Task: estimate the r2SCAN result for Sr<sub>3</sub>HfSn<sub>2</sub>O<sub>9</sub> (strontium hafnium tin oxide) (space group No. 123) (remark: doubtful).
Answer: hole mass (harmonic mean over directions) 1.681 m_e

Q: What does PET-MAD-S 1.6+D3(BJ) (machine-learned potential) give for 10H-ZnS (space group P63mc) (+0.5% biaxial strain in the (0001) plane)?
A: The energy relative to the unstrained cell is 0.471 meV/atom and the mean in-plane stress, positive in tension is 0.778 GPa.

Q: What does PET-OMat-S (machine-learned potential) give for RuCoPdSi<sub>6</sub> (ruthenium cobalt palladium silicide) (space group No. 44)?
A: The volume is 14 Å³/atom.

Task: estimate the MACE-MPA-0 (machine-learned potential) result for CN<sub>4</sub>Zr<sub>5</sub> (space group No. 12).
Answer: bulk modulus 249 GPa

Task: estimate the PBE result for B2 MoW.
Answer: lattice constant a 3.172 Å, density 14.56 g/cm³ and mean distance to the nearest neighbour 2.747 Å

Q: What does MACE-MPA-0+D3(BJ) (machine-learned potential) give for C<sub>7</sub>Si (space group No. 156)?
A: The formation energy is 0.3 eV/atom.

Q: What does PBEsol give for AsGa<sub>2</sub>In<sub>2</sub>P<sub>3</sub> (space group No. 6)?
A: The formation energy is -0.2 eV/atom.

Task: estimate the LDA result for moschelite (HgI) (external pressure of 3 GPa).
Answer: electron effective mass 0.15 m_e

Task: estimate the r2SCAN result for LuAlO<sub>3</sub> (lutetium aluminum oxide) (space group No. 8).
Answer: density 6.969 g/cm³, mean distance to the nearest neighbour 1.924 Å, lattice constant a 12.34 Å, lattice constant b 3.099 Å, lattice constant c 6.547 Å and β of the conventional cell 107.9 °
In the lab, LuAlO3 (perovskite, Pnma) shows a density of 8.34 g/cm³ (single crystal).

Q: What does PBEsol give for BaO<sub>5</sub>Si<sub>2</sub> (space group No. 12)?
A: The formation energy is -2.8 eV/atom.
As measured, BaO5Si2 (Pnma) has a formation enthalpy of -2553.1 kJ/mol (298 K).

Q: What does PBEsol give for BrCl<sub>4</sub>Cu<sub>5</sub> (space group No. 139)?
A: The volume is 16 Å³/atom.

Q: What does PET-MAD-S 1.6 (machine-learned potential) give for TaNbO<sub>5</sub> (tantalum niobium oxide) (space group No. 63)?
A: The volume is 19 Å³/atom.

Task: estimate the revPBE result for GeHfSiV (space group No. 25) (lattice fixed to that of TiVSiGe).
Answer: calculated band gap 0.0 eV

Q: What does PBE0@PBE give for MgCd<sub>3</sub>Zn<sub>2</sub>Te<sub>6</sub> (magnesium cadmium zinc telluride) (space group No. 156)?
A: The calculated smallest direct gap is 2.439 eV.

Task: estimate the rVV10 result for Ga<sub>3</sub>InN<sub>3</sub>Sb (space group No. 156) (-1.6% (0001) biaxial strain).
Answer: strain normal to the (0001) plane 0.400 %

Task: estimate the PBEsol result for Li5SbO5 (space group C2/m) (+1.5% uniaxial strain along [001]).
Answer: calculated smallest direct gap 3.314 eV